Computed values

formula, space group, method, result
CuMg30FeO32, P4/mmm, r2SCAN+U, average volume of copper atoms by Bader partitioning 8.8 Å^3; average volume of magnesium atoms by Bader partitioning 4.5 Å^3; average volume of iron atoms by Bader partitioning 8.8 Å^3; average volume of oxygen atoms by Bader partitioning 13.9 Å^3
CsYIn2Cl6, R3, r2SCAN+rVV10, m_e* (∥ ab) 1.2 m0; conduction-band effective mass along c 0.72 m0
Cu5Zn2Al2, C2/m, r2SCAN, Cu 3d contribution to N(E_F) in states per eV per Cu atom 0.062; Zn 3d contribution to N(E_F) in states per eV per Zn atom 0.008; Al 3p contribution to N(E_F) in states per eV per Al atom 0.34
Mn3SnC, Pm-3m, r2SCAN, Mn-site μ_spin magnitude (incl. SOC) 3.05 μ_B
CoTeBr, R3m, r2SCAN+rVV10, hole eff. mass (ab plane) 2.3 m0; effective mass of holes in the c direction 9.2 m0
Ag3Au3Ga2, Cmcm, r2SCAN, interband contribution to ε_2 at 0.5 eV 132; interband contribution to ε_2 at 0.75 eV 92; interband contribution to ε_2 at 1 eV 65; interband contribution to ε_2 at 1.25 eV 39; interband contribution to ε_2 at 1.5 eV 24; interband contribution to ε_2 at 2 eV 10
GeSbCl, P2/m, r2SCAN+rVV10, Sb quadrupolar coupling magnitude 234 MHz; highest ν_NQR(Sb) 70.3 MHz; electric field gradient (EFG) V_zz at chlorine nuclei 21.3 ×10²¹ V/m²; Cl-site field-gradient asymmetry parameter 0.05; Cl quadrupolar coupling magnitude 42.1 MHz; highest ν_NQR(Cl) 21.1 MHz
In2Se2S, C2/m, r2SCAN+rVV10, G 14.7 GPa; Young's modulus of elasticity 36.5 GPa; negative ratio of transverse to axial strain 0.24; ρ_calc 5.14 g/cc; bulk modulus B 19.3 GPa; universal anisotropic index 2.9
Ta3PdAl2C, Fd-3m, r2SCAN, second-order elastic constant C11 392 GPa; second-order elastic constant C12 128 GPa; second-order elastic constant C44 153 GPa
Rb2UI2Cl4, I4/mmm, r2SCAN+U shifted to the HSE06 gap, "direct optical absorption onset E_onset at 1 μm⁻¹ 3.19 eV; calculated absorption threshold measured from the band-gap energy 0.06 eV; direct optical absorption onset E_onset at 10 μm⁻¹ 5.16 eV; α_direct at λ = 589 nm 0.00 per μm; ideal solar cell efficiency η (thickness L = 0.5 μm, direct absorption) 0.9 %"
C12H8CuN10, P2_1/c, r2SCAN+rVV10, 1s orbital population per H atom (occupied states) 0.7; normalized first moment of the occupied H 1s projected density of states about the VBM -6.34 eV
MnPd6Cu5, Cmmm, r2SCAN, Fermi-level density of states 0.25 per eV per atom
brownmillerite-type Sr2Co2O5, Ima2, r2SCAN+U, spectral width of the hyperbolic regime 0.33 eV; ⟨ε_2^inter⟩ (800–2500 nm) 1.7
La8Co3Pt, P1, r2SCAN, second-order elastic constant C11 55.3 GPa; second-order elastic constant C12 18.6 GPa; second-order elastic constant C13 27.0 GPa; second-order elastic constant C22 50.2 GPa; second-order elastic constant C23 26.9 GPa; second-order elastic constant C33 60.0 GPa
Mg8Pt2Si, Immm, r2SCAN, spectral width of the hyperbolic regime 0.00 eV; ⟨ε_2^inter⟩ (800–2500 nm) 34
Ba2Ir2InSn3, Cm, r2SCAN, G 29.4 GPa; Young's modulus of elasticity 76.2 GPa; negative ratio of transverse to axial strain 0.30; ρ_calc 8.77 g/cc; bulk modulus B 58.8 GPa; universal anisotropic index 0.87